Computed values

RhO(MeCp) adsorbed on Rh(100) by rev-vdW-DF2 (remark: a bond is so stretched that an adsorbate may be little more than its pieces) => net Bader charge on the adsorbate -0.60 e, work function change on adsorption (one adsorbate per 1.16 nm²) -0.78 eV, highest harmonic wavenumber of the adsorbate 3090 cm-1
rutile tin dioxide, Cl dopant on an O site, in the q = +1 charge state by HSE06 (remark: its small supercell probably lowers the symmetry; rough, as an atom is too loosely held to be harmonic) => on-site force constant of Cl (softest direction) 0.9 eV/Å², on-site force constant of Cl (intermediate direction) 13.2 eV/Å², on-site force constant of Cl (stiffest direction) 25.8 eV/Å²
N$_{3}$Nb$_{4}$ [I4/mmm], Ge diffusion by exchange with a vacancy, on the Nb sublattice, in a pair with one Nb vacancy by r2SCAN (remark: not checked against measurements) => solute-vacancy binding energy (positive if they attract) 0.43 eV
the aqueous cleavage of the Si-F bond of Si(OH)3-F by acid hydrolysis with H3O⁺, 4 further explicit waters, etchant at 1 mol/L, an alternative to the lowest path found, associative path by ωB97M-V/SMD//B3LYP-D4 (remark: this method missed its lab check; probably too high, as the hydronium must stay beside the bond) => Gibbs energy barrier at 25 °C (largest rise from the reactants or any minimum reached first) 91.2 kJ/mol
one Cl atom on free-standing pristine graphene, at the transition state for passing through by r2SCAN+rVV10 (remark: bonds of the sheet break open) => harmonic wavenumber of the guest with the sheet held still (highest mode) 557 cm-1, harmonic wavenumber of the guest with the sheet held still (2nd highest mode) 283 cm-1
fluorinated m-HfO$_{2}$($\bar{1}$11) with 18.3 F/nm², ligand transfer F* + SiF2Cl2 → Cl* + SiF3Cl, which hands Cl to a top Hf atom (originally bonded to 5 F and 3 O), 1.31 nm² slab cell by r2SCAN+rVV10 (remark: other bonds change too; the product has a lower form; the starting site has a lower form; the surface is metastable, as it has a lower form) => zero-point correction to the reaction energy (from the separated reactants to the separated products) 0.01 eV
m-zirconia, interstitial C atom, N↑ − N↓ equivalent to 1 μB at q = -1 and 0 μB at q = -2, higher-lying local minimum at q = -1 by HSE06 (remark: one charge is never the lowest (negative U); such energies were too low in their lab check) => vertical emission energy if radiative (electron capture at charge -1) 0.97 eV, vertical photoionization energy (electron release from charge -2) 3.16 eV
am-In$_{2}$O$_{3}$, random O atom, pristine by r2SCAN with half a core hole (remark: such values missed their lab check; a learned potential made the glass) => centroid of the O K-edge absorption (over 528 to 548 eV, with 1 eV broadening, calibrated to ZnO's measured peak, mean over 56 sites) 538.35 eV, centroid of the O K-edge absorption (over 528 to 548 eV, with 1 eV broadening, calibrated to ZnO's measured peak, lowest of 56 sites) 537.79 eV, centroid of the O K-edge absorption (over 528 to 548 eV, with 1 eV broadening, calibrated to ZnO's measured peak, highest of 56 sites) 538.74 eV, scatter (1σ) of the centroid of the O K-edge absorption (over 56 sites) 0.24 eV, centroid of the O K-edge absorption (over 528 to 548 eV, with 1 eV broadening, calibrated to ZnO's measured peak, mean over the 19 sites where it's bonded to 3 In) 538.36 eV, centroid of the O K-edge absorption (over 528 to 548 eV, with 1 eV broadening, calibrated to ZnO's measured peak, mean over the 37 sites where it's bonded to 4 In) 538.35 eV